Formula; Space group; Case; measured; Method; Result
CaLiN; P4/nmm, no. 129; -; -; DFT (r2SCAN); "density 2.84 g/cm³; cohesive energy 3.52 eV/atom"
lithium metathiogermanate; Cmc21, no. 36; -; -; DFT (r2SCAN); "density 2.47 g/cm³; energy above competing phases -20 meV/atom; cohesive energy 3.68 eV/atom"
Ce2CoRh3; R-3m, no. 166; -; -; DFT (PBE); "density 10.38 g/cm³; energy above competing phases 6 meV/atom; cohesive energy 5.75 eV/atom; states at Fermi level 1.66 per eV per atom"
LiBiS2; Fd-3m; -; -; DFT (r2SCAN); "density 5.38 g/cm³; energy above competing phases -4 meV/atom; cohesive energy 3.29 eV/atom"
CaTiN2; I-42d; -; -; DFT (r2SCAN); "density 3.37 g/cm³; energy above competing phases 80 meV/atom; cohesive energy 5.65 eV/atom"
IrRhSc2; Fm-3m, no. 225; -; -; DFT (r2SCAN); "density 9.66 g/cm³; energy above competing phases -6 meV/atom; cohesive energy 6.27 eV/atom; states at Fermi level 0.27 per eV per atom"
Nd5Sb3; P63/mcm, no. 193; -; -; r2SCAN+rVV10; "density 7.44 g/cm³; energy above competing phases -20 meV/atom; states at Fermi level 0.84 per eV per atom"
Ga4LuTi2; I4/mmm, no. 139; -; -; DFT (r2SCAN); "density 7.54 g/cm³; energy above competing phases -9 meV/atom; cohesive energy 4.15 eV/atom; states at Fermi level 0.50 per eV per atom"
Au2HgSn3; P63/mcm, no. 193; -; -; r2SCAN+rVV10; "density 10.89 g/cm³; energy above competing phases 73 meV/atom; cohesive energy 3.15 eV/atom; states at Fermi level 0.45 per eV per atom"
BaSi2O5; Pmn21; no spin; BaSi2O5 (sanbornite, Pnma): density = 3.77 g/cm³ (single crystal, calculated from X-ray cell); DFT (r2SCAN); "density 3.75 g/cm³; cohesive energy 6.37 eV/atom"
GaLu; Cmcm, no. 63; -; -; DFT (r2SCAN); "density 9.24 g/cm³; energy above competing phases -55 meV/atom; cohesive energy 4.27 eV/atom; states at Fermi level 0.54 per eV per atom"
orthorhombic germanium(II) selenide; -; -; density = 5.6 g/cm³ (orthorhombic, 298 K); optB86b-vdW; "density 5.32 g/cm³; states at Fermi level 0.004 per eV per atom"
GeK3Sb3Sn2; P3m1, no. 156; -; -; r2SCAN+rVV10; "density 4.23 g/cm³; energy above competing phases 23 meV/atom; cohesive energy 2.85 eV/atom"
CsNaSn2O3; R32; -; -; r2SCAN+rVV10; "density 4.67 g/cm³; energy above competing phases 75 meV/atom; cohesive energy 4.07 eV/atom"
As5HfNd3; P63/mcm, no. 193; -; -; r2SCAN+rVV10; "density 7.99 g/cm³; energy above competing phases 96 meV/atom; states at Fermi level 0.25 per eV per atom"
GaNaOSe; P63/m, no. 176; -; -; DFT (r2SCAN); "density 2.94 g/cm³; energy above competing phases 3 meV/atom; cohesive energy 3.86 eV/atom"